Calculated properties

Be3HgS4 [No. 215]; r2SCAN-L; average electron effective mass 0.23 m_e
La3IrCuNiAl3 [No. 189]; r²SCAN; density 7.184 g/cm^3; ⟨dNN⟩ 2.794 Å; lattice parameter a 7.145 Å; c lattice constant 8.492 Å; average distance from the La site to its 11 nearest neighbors 3.202 Å
Co8P8Te5Se3 [P1], -2% biaxial strain in the (001) plane; GW (G0W0 from PBEsol); calculated Eg^dir 1.051 eV
post-perovskite iron sesquioxide [No. 63], +2.4% (010) biaxial strain, out-of-plane dimension fixed; r²SCAN; net spin moment 2.0 μB/atom; vs measured: unstrained Fe2O3 (maghemite (γ)): saturation moment per atom = 0.476 μB (0 K)
K2MgH4 [No. 139]; GGA-PBEsol; lowest ω_opt(Γ) (< 0 if imaginary) 112.1 cm⁻¹; direction-averaged optical dielectric constant 3.284; zero-frequency electronic refractive index (directional average) 1.812; birefringence (ne − no) -0.031
VW2Se4Te2 [No. 156], in the TaW2Se4Te2 lattice; rVV10; net spin moment 0.1 μB/atom
HfV2C2 [No. 44]; RPA@r2SCAN; energy difference ΔE with respect to the Immm ordered configuration 154.9 meV/atom
Lu2C2N4O [C2/c], -1.5% biaxial strain in the (001) plane; HSE12; calculated band gap Eg 5.3 eV